Calculated properties

crystal	system	theory	remark	result
InGaZnO4 in the amorphous state	In atom (bonded to 6 O; to 5 O without the defect; 2.60 Å from the defect) at interstitial H (charge +1; as a hydroxyl; nearest metals In at 2.6 Å, In at 2.6 Å, In at 2.8 Å, Ga at 3.3 Å and In at 3.3 Å)	HSE06 on r2SCAN geometries	such values missed their lab check, which had only other elements; a learned potential made the glass	¹¹⁵In nuclear quadrupole coupling constant (C_Q) 83 MHz
In2O3 in the amorphous state	In atom (bonded to 6 O at 2.13 to 2.29 Å), quenched structure 3, no defects	r2SCAN	such values missed their lab check, which had only other elements; a learned potential made the glass	¹¹⁵In nuclear quadrupole coupling constant (C_Q) 165 MHz; quadrupole asymmetry parameter η 0.86
amorphous In-Ga-Zn-O (In:Ga:Zn = 5:1:3)	In atom (bonded to 5 O; to 6 O without the defect; 2.36 Å from the defect) at an O vacancy holding two H (charge 0; as two H on metals; the missing O was bonded to 3 In and 1 Ga; nearest metals Ga at 1.9 Å, In at 2.3 Å, In at 2.3 Å, In at 2.4 Å and In at 3.5 Å)	LAK on r2SCAN geometries	such values missed their lab check, which had only other elements; a learned potential made the glass	¹¹⁵In nuclear quadrupole coupling constant (C_Q) 155 MHz
amorphous In-Ga-Zn-O (In:Ga:Zn = 3:1:1)	In atom (bonded to 6 O at 2.08 to 2.53 Å), quenched structure 4, no defects	HSE06 on r2SCAN geometries	such values missed their lab check, which had only other elements; a learned potential made the glass	¹¹⁵In nuclear quadrupole coupling constant (C_Q) -284 MHz
amorphous In-Ga-Zn-O (In:Ga:Zn = 4:1:1)	In atom (bonded to 5 O; 3.40 Å from the defect) at interstitial H (charge +1; as a hydroxyl; nearest metals In at 2.6 Å, Zn at 2.6 Å, In at 2.7 Å, In at 2.8 Å and Ga at 3.2 Å)	HSE06 on r2SCAN geometries	such values missed their lab check, which had only other elements; a learned potential made the glass; the sign means little, as η is near 1	¹¹⁵In nuclear quadrupole coupling constant (C_Q) -158 MHz